Calculated properties

Calculations on the band of the symmetric Si-B stretch of BH2 bonded to two Si (mixed with the motion of the slab's own bonds; one mode per cell) at the reacting site after the step B2H6(g) → BH3* + BH3(g) (at the two atoms of one dimer (bare Si and bare Si)) on (001) face of silicon (2×1 structure, rest of the surface covered with H) (simulation cell of 2.4 nm²) with r2SCAN+rVV10 (remark: the product may have lower forms) yield a harmonic normal-mode frequency of 599 cm^-1.

Calculations on dissociation of adsorbed Al(CH₃)₂BrCl into Al(CH₃)₂Br* and Cl* on Al-terminated Al₃Ti(110) with rev-vdW-DF2 (remark: this method missed its lab check; the path may rise further; only an estimate, as no saddle converged; further bonds break past the saddle) yield an intrinsic activation energy of the surface step, from the adsorbed reactant of 0.55 eV.

Calculations on interstitial O in a Mo(110)/m-HfO₂(010)/Mo(110) stack (1.4 Å from the outermost atomic plane of the electrode at interface 2, 9.4×10¹³ cm⁻²) with DFT-HSE06 (remark: one site in one model; not checked against measurements) yield a formation energy with EF at the electrode Fermi level, relative to O₂ molecules of -4.72 eV.

Calculations on an O atom (bonded to 2 In and 1 Ga; to 3 In and 1 Ga without the defect; 2.49 Å from the defect) at an O vacancy (charge 0; the missing O was bonded to 3 In and 1 Ga; nearest metals In at 1.7 Å, In at 2.2 Å, Ga at 2.2 Å, In at 2.3 Å and Ga at 3.5 Å) in amorphous InGaZnO4 with HSE06 on r2SCAN geometries (remark: such values missed their lab check; a learned potential made the glass; it may ionize in a larger cell) yield a C_Q(¹⁷O) of 6.68 MHz.

With DFT-HSE06, we obtain for a Si dangling bond (backed by two Si and one Ge) near the interface of HfO2/SiO2 on Si0.5Ge0.5(001) strained to Si (0.6 Å into the Si0.5Ge0.5 from interface 4, the lower (001) face of Si0.5Ge0.5 against SiO2, total charge 0, reaction: Si• + H2 → Si-H + H) (remark: one path at one site in one model; the released atom ends up bonded, not free; the products have a lower arrangement; this method missed its lab check) an EFS − EIS of 0.23 eV.

With optB86b-vdW on r2SCAN geometries, we obtain for Na in an interstitial position in ZrN [Fm-3m, no. 225] (remark: not checked against measurements) a solution energy of Na relative to bulk Na of 8.67 eV.

Calculations on gaseous CuF2 with PBE0-D3(BJ) yield a central-atom-to-ligand Cu-F distance of 1.717 Å, an IAO net atomic charge on the central copper atom of 1.48 e and a net atomic charge of the central copper atom by Bader partitioning of 1.39 e.

Calculations on an O atom (bonded to 2 In, 1 Ga and 1 Zn at 1.93 to 2.25 Å) in amorphous oxide with a metal composition of In:Ga:Zn = 2:1:2 (sample 1, generated by quenching, no defect introduced) with r2SCAN with semicore states (remark: such values missed their lab check; a learned potential made the glass) yield a C_Q(¹⁷O) of -1.35 MHz.

Calculations on the aqueous cleavage of the Si-F bond of SiF3-F by HO2⁻ (keeping its O-O bond) (3 additional explicit water molecules, 1 M etchant, associative mechanism) with ωB97M-V/C-PCM//B3LYP-D4 (remark: this method missed its lab check) yield a relative Gibbs energy of the pre-reactive complex (25 °C, separated reactants as zero) of 25.5 kJ/mol, a relative free energy ΔG of the adduct IM1 at 25 °C (separated reactants taken as zero) of -89.7 kJ/mol, a Gibbs energy at 25 °C of the second transition state, where the silicon–oxygen bond forms, referenced to infinitely separated reactants of -74.6 kJ/mol, a Gibbs free energy change from the separated reactants to the second intermediate, an adduct, at 25 °C of -89.2 kJ/mol, a G_rel of the 3rd TS (3 H transfers, T = 25 °C, separated reactants as reference) of -56.4 kJ/mol and a ΔG(INT3, adduct) vs. separated reactants at 25 °C of -91.2 kJ/mol.

With B3LYP-D4/C-PCM with 12 explicit outer waters, we obtain for Ce(NO₃)(OH)(H₂O)₆⁺ (aq) (tricapped trigonal prismatic, doublet, ligand bound by 2 O; ligand, in any protonation state: nitrate) an average distance between Ce and the ligand's coordinating O of 2.809 Å, an average Ce–O distance to the hydroxo ligands of 2.361 Å, an average Ce–OH₂ bond length of 2.622 Å, a nHB donated to outer-shell waters of 11 and a total number of HBs accepted from the outer solvating waters of 8.

Calculations on the gas-phase electron-impact dissociative ionization e + SiH(NH₂)₂ → Si(NH₂)₂⁺ + H + 2e with ωB97M-V//ωB97X-D3(BJ) (remark: not checked against measurements) yield a reaction threshold energy from thermochemistry at 0 K of 9.85 eV.

Calculations on an orthorhombic (Pca2_1) Hf₀.₅Zr₀.₅O₂(001) ferroelectric capacitor with Mo(110) electrodes at zero bias (8 cation layers thick, ordered alloy, bcc Mo strained to match the film, abrupt interfaces, single domain, polarization relative to cubic fluorite, 1/6 extra O per outermost cation at the top interface, P pointing toward that interface) with r2SCAN+rVV10 (remark: not checked against measurements) yield an internal electric field along the film normal (positive along the polarization) of -0.6 MV/cm.

With r2SCAN ΔSCF on r2SCAN+rVV10 geometries, we obtain for a surface Hf atom (bonded to 6 O, and to O of the adsorbate; 1.1 Å below the adsorbate-free surface's top heavy atom) beside the adsorbed product of the step O-H* + MoO2Cl2 → O-MoO2Cl* + HCl on OH-terminated m-HfO₂(001) (7.6 bridging OH nm⁻²) (surface coverage 0.95 nm⁻²) (remark: its lab check passed, but had no case like this; the product may have lower forms; less sure for a transition metal in a compound) a Hf 4f7/2 binding energy shift relative to the substrate peak of -0.14 eV, a ΔBE_initial(Hf 4f7/2) vs. substrate peak of -0.29 eV and a final-state (screening) contribution to the Hf 4f7/2 binding energy shift from the substrate line of 0.15 eV.

Calculations on the isolated neutral Be–Ir diatomic system (lowest-energy electronic solution found, vs. two non-interacting atoms) with scalar-relativistic LDA (remark: not checked against measurements) yield an E_int at R = 0.15 Å of 8962.7 eV, an E_int at R = 0.2 Å of 4939.2 eV, an E_int at R = 0.25 Å of 3013.7 eV, an E_int at R = 0.3 Å of 1973.3 eV, an E_int at R = 0.35 Å of 1343.5 eV and an E_int at R = 0.4 Å of 936.6 eV.

With r2SCAN+rVV10 on rev-vdW-DF2 geometries, we obtain for an ordered monolayer of the alcohol C12H26O (R-OH → RO* + H*, R = dodecyl, H* on a surface anion) on pristine (0001) face of the α polymorph of Al₂O₃ (remark: this kind of calculation missed its lab check) an optimal packing density among 2.56, 3.41 and 5.11 (lowest energy per molecule) of 3.41 molecules/nm².

Calculations on the elementary step CHCHCHCHC* + * → CCHCHCHC* + H* on Ir(211) with rev-vdW-DF2 (remark: this method missed its lab check) yield an intrinsic activation energy of the surface step, from the adsorbed reactant of 0.38 eV.

Calculations on the reaction NH₃* + O* → NH₂* + OH* on the Mo(321) surface with harmonic transition-state theory on r2SCAN+rVV10//rev-vdW-DF2 (remark: the same calculation in rev-vdW-DF2 missed its lab check on barriers; a lower minimum lies just before the saddle) yield a log10 of the forward rate constant in site⁻¹ s⁻¹ at 200 °C and unit coverages of 6.8, a log10 of the forward rate constant in site⁻¹ s⁻¹ at 300 °C and unit coverages of 7.7 and a log10 of the forward rate constant in site⁻¹ s⁻¹ at 400 °C and unit coverages of 8.4.

Calculations on one He atom in amorphous Si4O5N2 (at one cell's bottleneck, in a ring of 6 Si, 1 N and 5 O atoms, centred 2.13 Å from the nearest atom of the undisturbed glass, closest contact He to O 2.27 Å) with rev-vdW-DF2 on r2SCAN+rVV10 geometries (remark: not checked against measurements; a learned potential made the glass) yield a permeation energy barrier ΔE_perm (top of the easiest pathway through the glass, with the free gas as zero) of 0.41 eV and an activation energy for diffusion, from the most stable site to the top of the easiest path through the glass of 0.47 eV.

With r2SCAN with HSE06 band edges, we obtain for W in an interstitial position in bixbyite Y₂O₃ (under the most favourable growth conditions for the dopant, Δμ_W = 0 eV relative to the elemental phase) (remark: a lower state may be missing; an unsure finite-size correction; not checked against measurements) a formation energy (charge +6, Fermi level at VBM) of -9.39 eV, a formation energy (charge +5, Fermi level at VBM) of -7.89 eV, a formation energy (charge +4, Fermi level at VBM) of -6.03 eV, a formation energy (charge +3, Fermi level at VBM) of -4.12 eV and a formation energy for EF in the middle of the band gap of 4.36 eV.

With DFT-PBEsol, we obtain for polar orthorhombic (Pca21) Hf0.5Zr0.5O2 with Mg on 3.12% of the cation sites and compensating vacancies on 1.56% of the O sites ((111) film at -2% biaxial strain, one quasi-random Zr16Hf15MgO63 cell, uniform polarization reversal with oxygen crossing the cation planes, through Pbcm) (remark: not checked against measurements) an activation barrier for ferroelectric switching of 134.3 meV per formula unit, an E_reversed − E_initial (dopants fixed in place) of 1.5 meV per formula unit and a switched charge density along c divided by two (Ps) of 64.8 μC/cm2.

Calculations on the reaction N-SiH2(NEt2)* + NH3 → N-SiH2(NH2)* + HNEt2 (co-reactant's ligand exchange; following N-H* + SiH2(NEt2)2 → N-SiH2(NEt2)* + HNEt2; the grafted Si is bonded to one NH of the surface) on β-Si₃N₄ (0001) surface with NH₂ and NH densities of 6.0 and 6.0 nm⁻², respectively (surface supercell of 1.50 nm²) with r2SCAN+rVV10 yield a zero-point energy correction to the activation energy from the adsorbed state of -0.10 eV, a ZPE correction to the transition state energy, referenced to the separated reactants of -0.01 eV, a ZPE shift of the initial-state adsorption energy (before reaction) of 0.09 eV and a ΔZPE of reaction (separated reactants → separated products) of 0.06 eV.

With a collision-limit estimate on ωB97M(2)//PBE0-D3(BJ), we obtain for the gas-phase reaction ZrH(OMe)3 → Zr(OMe)3 + H (remark: not checked against measurements) a common logarithm of an upper bound on the high-pressure-limit rate constant in s⁻¹ at 200 °C of -16.8, a common logarithm of an upper bound on the high-pressure-limit rate constant in s⁻¹ at 300 °C of -10.9 and a common logarithm of an upper bound on the high-pressure-limit rate constant in s⁻¹ at 400 °C of -6.7.

Calculations on a 5-atom Cu cluster on the bare, p(2×2)-reconstructed Ge(100) surface with buckled dimers (best structure from the search, no reaction with the substrate) with r2SCAN+rVV10 (remark: this method missed its lab check; an atom lies within the surface; may include a change of the surface itself; includes the cost of raising sunken adatoms to the surface) yield an energy gain per atom on clustering of isolated adatoms (positive if clustering is favourable) of 0.36 eV and an adatom detachment energy (one atom, final state an isolated adatom) of 0.43 eV.

With RPBE//r2SCAN+rVV10, we obtain for the removal of one surface atom as NH3(g) on clean (10-10) surface of AlN following HF adsorption to a coverage of 4.3 molecules/nm² (cell area 0.93 nm²) (remark: not checked against measurements; an upper bound) a ΔE_rem (minimum over sites found, any ligands supplied by the surface) of 5.34 eV.